DFT results

According to HSE06 on r2SCAN geometries, an In atom (bonded to 6 O; 3.17 Å from the defect) at interstitial H (charge +1; as a hydroxyl; nearest metals Ga at 2.4 Å, In at 2.6 Å, In at 2.7 Å, In at 2.9 Å and In at 3.1 Å) in amorphous In-Ga oxide (In:Ga = 3:1) (remark: such values missed their lab check, which had only other elements; a learned potential made the glass) has a ¹¹⁵In quadrupolar coupling constant C_Q of 155 MHz.

At the DFT (r2SCAN) level, an In atom (bonded to 6 O; 2.48 Å from the defect) at interstitial H (charge -1; as a hydroxyl; nearest metals In at 2.5 Å, Zn at 2.5 Å, In at 2.6 Å, In at 2.7 Å and In at 3.0 Å) in a-In-Zn-O (cation ratio In:Zn = 2:1) (remark: such values missed their lab check, which had only other elements; a learned potential made the glass; it may ionize in a larger cell; metals trap two of the electrons, and in HSE06 such forms are almost never as stable as charge +1) shows a ¹¹⁵In quadrupolar coupling constant C_Q of 225 MHz and a quadrupole asymmetry parameter η of 0.85.

At the LAK on r2SCAN geometries level, an In atom (bonded to 6 O at 2.11 to 2.25 Å) (the higher in coupling of 2 such) in amorphous In-Ga-Zn oxide (In:Ga:Zn = 10:1:1) (defect-free, quenched sample 5) (remark: such values missed their lab check, which had only other elements; a learned potential made the glass) shows a ¹¹⁵In quadrupolar coupling constant C_Q of 151 MHz.

At the DFT (r2SCAN) level, an In atom (bonded to 5 O and 1 H; to 5 O without the defect; 2.14 Å from the defect) at interstitial H (charge -1; as H on metal; nearest metals Ga at 1.8 Å, In at 2.1 Å, In at 2.3 Å, In at 3.0 Å and Ga at 3.3 Å) in a-In-Ga-O (cation ratio In:Ga = 1:1) (remark: such values missed their lab check, which had only other elements; a learned potential made the glass; usually not the lowest form at this charge) shows a ¹¹⁵In quadrupolar coupling constant C_Q of -162 MHz and a quadrupole asymmetry parameter η of 0.71.

According to HSE06 on r2SCAN geometries, an In atom (bonded to 5 O; 2.75 Å from the defect) at interstitial H (charge -1; as H on metal; nearest metals Zn at 1.7 Å, In at 2.0 Å, In at 2.8 Å, Zn at 3.1 Å and Ga at 3.4 Å) in non-crystalline In–Ga–Zn oxide with [In]:[Ga]:[Zn] = 1:1:2 (remark: such values missed their lab check, which had only other elements; a learned potential made the glass; usually not the lowest form at this charge; the sign means little, as η is near 1) has a ¹¹⁵In quadrupolar coupling constant C_Q of -221 MHz.

At the r2SCAN with semicore states level, an In atom (bonded to 6 O at 2.11 to 2.27 Å) in amorphous In-Ga oxide (In:Ga = 2:1) (defect-free, quenched sample 7) (remark: such values missed their lab check, which had only other elements; a learned potential made the glass) shows a ¹¹⁵In quadrupolar coupling constant C_Q of -150 MHz.

According to r2SCAN with semicore states, an In atom (bonded to 5 O at 2.08 to 2.19 Å) in a-In-Zn-O (cation ratio In:Zn = 1:1) (no defects, quench #5) (remark: such values missed their lab check, which had only other elements; a learned potential made the glass) has a ¹¹⁵In quadrupolar coupling constant C_Q of 199 MHz.

According to LAK on r2SCAN geometries, an In atom (bonded to 5 O; 2.94 Å from the defect) at an O vacancy (charge 0; the missing O was bonded to 2 In and 2 Zn; nearest metals Zn at 1.7 Å, In at 1.9 Å, In at 2.3 Å, Zn at 2.3 Å and Zn at 2.9 Å) in a-In-Zn-O (cation ratio In:Zn = 1:5) (remark: such values missed their lab check, which had only other elements; a learned potential made the glass; it may ionize in a larger cell) has a ¹¹⁵In quadrupolar coupling constant C_Q of 287 MHz.

According to r2SCAN with semicore states, an In atom (bonded to 5 O at 2.09 to 2.29 Å) in non-crystalline In–Ga–Zn oxide with [In]:[Ga]:[Zn] = 2:3:1 (no defects, quench #7) (remark: such values missed their lab check, which had only other elements; a learned potential made the glass) has a ¹¹⁵In quadrupolar coupling constant C_Q of 151 MHz.

At the LAK on r2SCAN geometries level, an In atom (bonded to 6 O; to 5 O without the defect; 2.88 Å from the defect) at interstitial H (charge -1; as a hydroxyl; nearest metals In at 2.6 Å, In at 2.7 Å, In at 2.7 Å, In at 2.7 Å and In at 2.9 Å) in amorphous-phase In2O3 (remark: such values missed their lab check, which had only other elements; a learned potential made the glass; it may ionize in a larger cell; metals trap two of the electrons, and in HSE06 such forms are almost never as stable as charge +1) shows a ¹¹⁵In quadrupolar coupling constant C_Q of -211 MHz.

At the r2SCAN with semicore states level, an In atom (bonded to 6 O at 2.08 to 2.39 Å) in non-crystalline In–Ga–Zn oxide with [In]:[Ga]:[Zn] = 4:1:1 (no defects, quench #5) (remark: such values missed their lab check, which had only other elements; a learned potential made the glass) shows a ¹¹⁵In quadrupolar coupling constant C_Q of 206 MHz.

According to r2SCAN with semicore states, an In atom (bonded to 6 O at 2.03 to 2.47 Å) in non-crystalline In–Ga–Zn oxide with [In]:[Ga]:[Zn] = 5:1:3 (no defects, quench #6) (remark: such values missed their lab check, which had only other elements; a learned potential made the glass) has a ¹¹⁵In quadrupolar coupling constant C_Q of -272 MHz.